Simulation summary

MgSiTeO6 (P312, No. 149) was studied in r2SCAN meta-GGA, where its mass density equals 4.96 g/cm^3, its energy relative to competing phases equals 52 meV/atom and its atomisation energy per atom equals 4.99 eV per atom.

Within r2SCAN meta-GGA, Ni12Zn9Sn2Ge (P-3m1) is found to have a magnetic moment of 0.00 μB/atom.

GaVI2Cl (Cmcm, No. 63) was studied in HSE06 hybrid DFT, where its theoretical minimum vertical gap between the valence and conduction bands equals 2.99 eV.

the Rb2Sc6S9(0001) surface (P-31m, No. 162) was studied in r2SCAN meta-GGA, where its WF equals 1.31 eV.